Computed values

According to LAK on r2SCAN geometries, an O atom (bonded to 2 In and 1 Ga; 2.50 Å from the defect) at an O vacancy (charge 0; the missing O was bonded to 2 In and 1 Ga; nearest metals Ga at 1.6 Å, In at 1.8 Å, In at 2.4 Å, Ga at 3.4 Å and In at 3.6 Å) in a-InGaZnO<sub>4</sub> (low density, 4.75 g/cc) (remark: such values missed their lab check; a learned potential made the glass) has a ¹⁷O quadrupole coupling constant (C_Q) of 5.22 MHz.